Computed values

crystal, case, theory, remark, result
a-HfO2 with a surface OH coverage of 6.7 per nm², "reaction HfCl4 → HfCl3* + Cl* at a full inhibitor layer of dichlorodimethylsilane (bound by SiMe2Cl2 + H* → SiC2H6Cl* + HCl; 3.3 per nm²), less one molecule per cell,, 1.19 nm² cell, gas at 10 Pa", transition-state theory on HSE06-D3(BJ)//r2SCAN+rVV10, "not checked against measurements; an unconfirmed saddle; one patch of a glass that a learned potential made; the product can fall back, so it assumes a further step that takes 1 s; with estimated vibrations", "lg(r_net / s⁻¹) per site, competing pathways excluded, T = 150 °C 0.0; lg(r_net / s⁻¹) per site, competing pathways excluded, T = 250 °C -0.7; lg(r_net / s⁻¹) per site, competing pathways excluded, T = 350 °C -2.7"
clean (100) surface of TiN, "reaction Ru(tmm)(CO)3 → Ru(tmm)(CO)2* + CO* (Ru(tmm)(CO)3 = tricarbonyl(trimethylenemethane)ruthenium) at a full inhibitor layer of butylsilane (bound by SiH3(nBu) → SiC4H11* + ½ H2; 5.6 per nm²), 1.78 nm² cell, gas at 10 Pa", transition-state theory on rev-vdW-DF2//r2SCAN+rVV10, "not checked against measurements; from a constrained structure, not a true saddle; its electronic state is in doubt; the final products' energy is unknown; with estimated vibrations", "lg(r_net / s⁻¹) per site, competing pathways excluded, T = 150 °C -69.1; lg(r_net / s⁻¹) per site, competing pathways excluded, T = 250 °C -56.4; lg(r_net / s⁻¹) per site, competing pathways excluded, T = 350 °C -47.7"
a-SiO2 with a surface OH coverage of 4.1 per nm², "reaction O-H* + CoCp(CO)2 → O-Co(CO)2* + CpH (CoCp(CO)2 = dicarbonyl(cyclopentadienyl)cobalt) at a full inhibitor layer of bis(dimethylamino)dimethylsilane (bound by SiMe2(NMe2)2 + H* → SiC4H12N* + C2H7N; 2.1 per nm²), 1.45 nm² cell", r2SCAN+rVV10, one patch of a glass that a learned potential made; the slab has a lower form, QTAIM charge of the reacting O atom at the transition state -1.51 e; QTAIM charge of the reacting H atom at the transition state 0.40 e; QTAIM charge of the reacting Co atom at the transition state 0.80 e; QTAIM charge of the reacting C atom at the transition state -0.17 e